DFT results

| Formula | Space group | Functional | Result |
|---|---|---|---|
| CrPdSb2 | P-3m1 | SevenNet-0 (machine-learned potential) | Voigt–Reuss–Hill shear modulus 18.82 GPa; modulus of elasticity (Hill average) 53.09 GPa; elastic stiffness coefficient c11 107.4 GPa; elastic stiffness coefficient c12 93.47 GPa; elastic stiffness coefficient c13 83.99 GPa; elastic stiffness coefficient c33 169.2 GPa |
| ordered In0.75Ga0.25Te0.25Se0.75 | P3m1 | MACE-MPA-0+D3(BJ) (machine-learned potential) | Voigt–Reuss–Hill shear modulus 14.55 GPa; modulus of elasticity (Hill average) 37.13 GPa; elastic stiffness coefficient c11 66.04 GPa; elastic stiffness coefficient c12 24.55 GPa; elastic stiffness coefficient c13 11.33 GPa; elastic stiffness coefficient c33 36.90 GPa |
| Ag3CuO2 | R-3m | DFT-PBE | Voigt–Reuss–Hill shear modulus 2.95 GPa; modulus of elasticity (Hill average) 8.73 GPa; highest Γ-point phonon frequency of the simulation cell 617.2 cm^-1; ΔE_mix vs. Pn-3m Cu2O and Pn-3m Ag2O -17.71 meV atom⁻¹; Hill-averaged Poisson ratio 0.480 |
| ordered Al0.25In0.75As0.25Sb0.75 | R3m | DFT-PBEsol | Voigt–Reuss–Hill shear modulus 22.37 GPa; modulus of elasticity (Hill average) 57.89 GPa; highest Γ-point phonon frequency of the simulation cell 302.4 cm^-1; ΔE_mix vs. P-43m In4AsSb3 and P-43m Al4AsSb3 6.086 meV atom⁻¹; Hill-averaged Poisson ratio 0.294; hardness (Vickers, empirical estimate) 3.378 GPa |